RPBE ΔSCF on r²SCAN+rVV10 geometries gives a surface Rh atom (bonded to H and 9 Rh, and to C of the adsorbate; 0.1 Å above the adsorbate-free surface's top heavy atom) beside reacted CH2 (split into CH (on Rh) and H (on Rh)) on pristine Rh(111) (adsorbed at a surface density of 1.01 × 10¹⁴ per cm²) (remark: other products may be lower) a Rh 3d5/2 core-level binding energy relative to EF (calibrated against one experimental peak) of 307.12 eV and a binding energy offset of the rhodium 3d5/2 photoemission peak from the substrate's own peak of -0.10 eV.